compound; system; functional; remark; result
Ti(CH₂) on Al-terminated gamma-TiAl(110); -; rev-vdW-DF2; this method missed its lab check; E_form (ref. Ti(s), CH₄(g), H₂(g)) 0.75 eV
substitutional nitrogen impurity (N_O) in an amorphous oxide of In and Zn in the atomic ratio 1:5; at an O site originally bonded to Zn at 1.96 Å, Zn at 1.99 Å, Zn at 2.01 Å, Zn at 2.09 Å, Fermi level at the conduction band minimum, against ½N2 and ½O2; HISS; "a learned potential made the glass; not checked against measurements, and a related check on crystals missed; one site in one model"; "charged-state formation energy (q = +1) 5.56 eV; charged-state formation energy (q = -1) 3.76 eV"